Task: estimate the PBEsol result for willemite-II Si3N4 (at 12 GPa).
Answer: lowest ω_opt(Γ) (< 0 if imaginary) 268.9 cm^-1

Q: What does PBEsol give for a free-standing 2D crystal of HfSSe?
A: The lowest ω_opt(Γ) (< 0 if imaginary) is 111.6 cm^-1.

Task: estimate the PET-MAD-S 1.6 (machine-learned potential) result for Pd2SeTe [P-6m2] (+2% biaxial strain in the (0001) plane).
Answer: lowest ω_opt(Γ) (< 0 if imaginary) 55.62 cm^-1

Experiment gives ZrO2 (tetragonal, P42/nmc) a refractive index of 2.05 (film, visible region, approximate). Experiment gives unstrained ZrO2 (tetragonal, P42/nmc) an electronic permittivity of 4.9 (orientation average).
Task: estimate the PBEsol result for ZrO2 [P42/nmc] (-1% uniaxial strain along [110]).
Answer: lowest ω_opt(Γ) (< 0 if imaginary) 122.7 cm^-1, orientationally averaged electronic relative permittivity εr,∞ 5.590 and static refractive index n(0) averaged over directions 2.364

Task: estimate the PBEsol result for ordered Sn0.25Si0.75O2 [P2/m] (-0.75% uniaxial strain along [001]).
Answer: lowest ω_opt(Γ) (< 0 if imaginary) 169.1 cm^-1, orientationally averaged electronic relative permittivity εr,∞ 3.771 and static refractive index n(0) averaged over directions 1.942

Q: What does PBEsol give for half-Heusler LiMgP [F-43m] (+0.5% uniaxial strain along [110])?
A: The lowest ω_opt(Γ) (< 0 if imaginary) is 303.6 cm^-1, the orientationally averaged electronic relative permittivity εr,∞ is 7.024 and the static refractive index n(0) averaged over directions is 2.650.

Q: What does PET-MAD-S 1.6 (machine-learned potential) give for Ga8P3As3Sb2 [Pm]?
A: The lowest ω_opt(Γ) (< 0 if imaginary) is 48.94 cm^-1.

Q: What does PBE give for ordered Ga0.5Al0.5N [P3m1] (-2.4% biaxial strain in the (0001) plane)?
A: The lowest ω_opt(Γ) (< 0 if imaginary) is 176.2 cm^-1.

Q: What does r2SCAN give for LaTeCl [P4/nmm] (-3.6% uniaxial strain along [110])?
A: The lowest ω_opt(Γ) (< 0 if imaginary) is 63.36 cm^-1.

Q: What does PBEsol give for SrCd3F8 [Pm-3m] (at 6 GPa)?
A: The lowest ω_opt(Γ) (< 0 if imaginary) is 109.1 cm^-1, the orientationally averaged electronic relative permittivity εr,∞ is 2.709, the static refractive index n(0) averaged over directions is 1.646 and the birefringence Δn (ne − no) is 0.000.

Task: estimate the PET-MAD-S 1.6 (machine-learned potential) result for PF4Cl [P4/nmm].
Answer: lowest ω_opt(Γ) (< 0 if imaginary) 37.81 cm^-1

Task: estimate the r2SCAN result for Al5P3As2 [I-4m2] (-0.75% biaxial strain in the (110) plane).
Answer: lowest ω_opt(Γ) (< 0 if imaginary) 88.57 cm^-1, orientationally averaged electronic relative permittivity εr,∞ 7.649 and static refractive index n(0) averaged over directions 2.766

Task: estimate the PET-MAD-S 1.6 (machine-learned potential) result for NaCl (-1% uniaxial strain along [001]).
Answer: lowest ω_opt(Γ) (< 0 if imaginary) 170.1 cm^-1

Task: estimate the PBEsol result for Sn2GeSiO8 [Cmmm].
Answer: lowest ω_opt(Γ) (< 0 if imaginary) 120.5 cm^-1 and orientationally averaged electronic relative permittivity εr,∞ 4.353

Task: estimate the MACE-MPA-0 (machine-learned potential) result for SrPbO3 [Pm-3m].
Answer: lowest ω_opt(Γ) (< 0 if imaginary) -90.65 cm^-1

Q: What does PET-OMat-S (machine-learned potential) give for In3GaAs4 [Cm]?
A: The lowest ω_opt(Γ) (< 0 if imaginary) is 40.87 cm^-1.

Q: What does rev-vdW-DF2 give for PdAl2 [Fm-3m]?
A: The lowest ω_opt(Γ) (< 0 if imaginary) is 236.7 cm^-1.

Task: estimate the MACE-MPA-0 (machine-learned potential) result for PtPbSTe [R3m].
Answer: lowest ω_opt(Γ) (< 0 if imaginary) 19.01 cm^-1

Q: What does PBE give for ZrSe2 [P42/nmc]?
A: The lowest ω_opt(Γ) (< 0 if imaginary) is -49.56 cm^-1.

Task: estimate the PET-OMAD-S (machine-learned potential) result for ordered GaP0.5As0.5 [P3m1] (on the lattice of In2PAs).
Answer: lowest ω_opt(Γ) (< 0 if imaginary) 72.78 cm^-1

Q: What does PBE give for YScN2 [P4/mmm]?
A: The lowest ω_opt(Γ) (< 0 if imaginary) is -140.7 cm^-1.

Q: What does PBE give for CsAu3O2 [P-3m1]?
A: The lowest ω_opt(Γ) (< 0 if imaginary) is 34.78 cm^-1.

Task: estimate the PET-OMat-S (machine-learned potential) result for CoAl2O4 spinel.
Answer: lowest ω_opt(Γ) (< 0 if imaginary) 180.7 cm^-1

Q: What does PBE give for Li2S [Fm-3m] (on the lattice of Li2Se)?
A: The lowest ω_opt(Γ) (< 0 if imaginary) is 228.6 cm^-1.